{"compound": "MnFeGa", "space_group": "P3m1", "method": "r²SCAN", "mass density [g/cm³]": 7.55, "signed distance to the hull of all other phases (positive above) [meV per atom]": 18, "cohesion energy [eV/atom]": 3.73, "density of states at the Fermi level [per eV per atom]": 0.25}
{"compound": "DyTi2Ir2", "space_group": "I4/mmm", "method": "r²SCAN+DMFT at 600 K with a fixed double counting", "remark": "4f levels left out", "magnetic-ion share of the DMFT DOS at the gap edge where that share is smaller (0 if gapless or if a wide band sets the gap) [%]": 0.00}
{"compound": "MnCo4Ga5", "space_group": "P4/mmm", "method": "r²SCAN", "mass density [g/cm³]": 8.79, "signed distance to the hull of all other phases (positive above) [meV per atom]": 33, "cohesion energy [eV/atom]": 3.81, "density of states at the Fermi level [per eV per atom]": 0.36}
{"compound": "Cr4Al", "space_group": "I4/m", "system": "spin-restricted", "method": "r²SCAN", "atomic volume [Å³ per atom]": 11.8}